Q: What does RPBE ΔSCF on r2SCAN+rVV10 geometries give for a surface Mo atom (bonded to 10 Mo, and to F and C of the adsorbate; level with the adsorbate-free surface's top heavy atom; one of 2 alike) beside intact adsorbed CF2 on bare Mo(110) (coverage 0.89 per nm²) (remark: its lab check passed, but had no case like this; at best metastable, as a reacted form is lower)?
A: The core-level Mo 3d5/2 binding energy (from the Fermi level, calibrated to one measured line) is 227.82 eV and the core-level Mo 3d5/2 binding-energy shift (relative to the substrate's own line) is -0.08 eV.